Crystal & Space group & Functional & Ratio of the two largest principal plasma energies (smaller/larger) & Solar absorption efficiency of a flat surface [%] & Luminous transmittance in daylight (10 nm film) [%] & Plasmonic quality factor −ε1/ε2 at 300 nm & 300 nm reflectivity [%] & Reflectivity difference ΔR between polarisations at λ = 300 nm [points] \\
\hline
HgMg5Si & No. 123 & DFT (r2SCAN) & 1 & 39 & 12 & 1.51 & 73 & 4 \\